| formula | symmetry | case | functional | result |
|---|---|---|---|---|
| Pb3Ta2O8 | R-3m | - | GGA-PBEsol | lowest zone-centre optic mode frequency (negative when imaginary) -49.34 1/cm; ⟨ε∞⟩ 5.301; zero-frequency electronic refractive index (directional average) 2.303; double refraction (ne − no) 0.067 |
| H2As2ZrO6 | P-3m1 | lattice fixed to that of H2P2ZrO6 | HSE06+D3 | lowest zone-centre optic mode frequency (negative when imaginary) -149.3 1/cm |
| ordered W0.5Mo0.5S2 | P-6m2 | - | r2SCAN+D3(BJ) | lowest zone-centre optic mode frequency (negative when imaginary) 29.42 1/cm |
| CuZn2GaTe4 | I-42m | (100) biaxial strain, ε = +1.6% | GGA-PBEsol | lowest zone-centre optic mode frequency (negative when imaginary) 55.38 1/cm |
| Ti2V | P-3m1 | - | PET-OMAD-S (machine-learned potential) | lowest zone-centre optic mode frequency (negative when imaginary) -113.3 1/cm |
| Sn2Pb3Si3 | Cmm2 | (001) biaxial strain, ε = +0.5% | r²SCAN | lowest zone-centre optic mode frequency (negative when imaginary) 17.39 1/cm |
| Cd2HgZnSe4 | Cm | +1.6% equibiaxial strain in (001), other strain components zero | r²SCAN | lowest zone-centre optic mode frequency (negative when imaginary) 26.24 1/cm |
| Sr2CuO3 | Immm | (010) biaxial strain, ε = +2% | r²SCAN | lowest zone-centre optic mode frequency (negative when imaginary) 114.9 1/cm |
| InGaAsSb | P2_1/m | lattice fixed to that of InGaPSb | r²SCAN | lowest zone-centre optic mode frequency (negative when imaginary) 18.58 1/cm |
| TiNiSi | P-62m | - | MACE-MPA-0 (machine-learned potential) | lowest zone-centre optic mode frequency (negative when imaginary) 131.0 1/cm |
| monoclinic CaGe2O5 | - | -2% uniaxial strain parallel to [010] | GGA-PBEsol | lowest zone-centre optic mode frequency (negative when imaginary) 80.16 1/cm; ⟨ε∞⟩ 3.864; zero-frequency electronic refractive index (directional average) 1.966 |
| ZnO2 | Pa-3 | (001) biaxial strain, ε = +3% | PET-OMat-S (machine-learned potential) | lowest zone-centre optic mode frequency (negative when imaginary) 109.2 1/cm |